First-principles data

Compound; Symmetry; Functional; Optical reflectivity R at 450 nm [%]; Optical reflectivity R at 550 nm [%]; Optical reflectivity R at 633 nm [%]; Optical reflectivity R at 650 nm [%]
Sr2CuAu6Sn; C2/m; DFT-r2SCAN; 57; 62; 64; 65
Sm3Cu4Ge4; Immm; DFT-r2SCAN; 48; 45; 47; 48
Ba4Zn; Pm-3m; DFT-r2SCAN; 47; 58; 54; 55
SmAuAs2; Cmce; DFT-r2SCAN; 47; 52; 50; 50
Ba2Zn3Ge; Fmmm; DFT-r2SCAN; 38; 45; 54; 54
Zr2Ti3Si4; P21/c; DFT-r2SCAN; 45; 49; 50; 49
LaMgAuZn; F-43m; DFT-r2SCAN; 45; 63; 73; 73
PdSn4S3; Pm; r²SCAN+rVV10; 46; 50; 46; 45
CaAuZn; Imm2; DFT-r2SCAN; 67; 62; 60; 60
Ba2PtCu6Ga; R-3m; DFT-r2SCAN; 49; 55; 59; 60
TaNiGe; P4/nmm; DFT-r2SCAN; 51; 49; 50; 51
SrBi; C2/m; r²SCAN+rVV10; 42; 40; 38; 38